Co2AlSi2 [P-3m1, trigonal], -0.75% biaxial strain in the (10-10) plane / PBEsol+DMFT / calculated band gap: 0.00 eV